Computed values

formula	case	functional	remark	result
β-Si3N4(0001) with surface group densities of 6.0 nm⁻² (OH) and 6.0 nm⁻² (NH)	MoO2Cl2 adsorbed on a full inhibitor layer of (dimethylamino)trimethylsilane (bound by SiMe3(NMe2) + H* → SiC3H9* + C2H7N; 2.0 per nm²), surface cell area 1.50 nm², p = 10 Pa	transition-state theory on optB88-vdW//r2SCAN+rVV10	not checked against measurements; the slab has a lower form; with estimated vibrations	log10 θ_mol,eq (fractional, non-reactive) at 400 °C -9.9
bare W(110)	hexanethiol adsorbed, 1.13 nm² cell, gas at 10 Pa	transition-state theory on r2SCAN+rVV10	-	log10 θ_mol,eq (fractional, non-reactive) at 250 °C 0.0
methylated amorphous SiO2 (a model of SiOCH), with 2.8 Si-CH3 and 1.4 OH per nm²	tricarbonyl(trimethylenemethane)ruthenium adsorbed on a full inhibitor layer of bis(dimethylamino)dimethylsilane (bound by SiMe2(NMe2)2 + H* → SiC4H12N* + C2H7N; 0.7 per nm²), 1.45 nm² cell, gas at 10 Pa	transition-state theory on HSE06-D3(BJ)//r2SCAN+rVV10	not checked against measurements; one patch of a glass that a learned potential made; the slab may have a lower form; with estimated vibrations	log10 θ_mol,eq (fractional, non-reactive) at 250 °C -8.0
pristine Ru(0001)	H2 adsorbed, surface cell area 1.01 nm², p = 10 Pa	transition-state theory on rev-vdW-DF2//r2SCAN+rVV10	this method missed its lab check on desorption; the adsorbed molecule has a nearly broken bond	log10 θ_mol,eq (fractional, non-reactive) at 250 °C -5.0
clean (100)-oriented TiN surface	bis(ethylcyclopentadienyl)ruthenium adsorbed on a full inhibitor layer of 1-hexyne (bound by BuCCH → C6H9* + ½ H2; 5.6 per nm²), less one molecule per cell,, surface cell area 1.78 nm², p = 10 Pa	transition-state theory on rev-vdW-DF2//r2SCAN+rVV10	not checked against measurements; its electronic state is in doubt; with estimated vibrations	log10 θ_mol,eq (fractional, non-reactive) at 250 °C -9.4
amorphous Al2O3 with 7.2 OH per nm²	Mo(CO)6 adsorbed on a full inhibitor layer of butanoic acid (bound by nPrCOOH + OH* → C4H7O2* + H2O; 4.5 per nm²), less one molecule per cell,, 1.11 nm² cell, gas at 10 Pa	transition-state theory on rev-vdW-DF2//r2SCAN+rVV10	not checked against measurements; one patch of a glass that a learned potential made; the reference layer relaxed to a lower form; the slab has a lower form; with estimated vibrations	log10 θ_mol,eq (fractional, non-reactive) at 250 °C -7.1